Simulation summary

With PBEsol, we obtain for a (111)-oriented film of cerium(IV) oxide (CeO$_{2}$) (ca. 9 Å thick, outermost oxygen exchanged for sulfur) a calculated electronic band gap of 1.14 eV.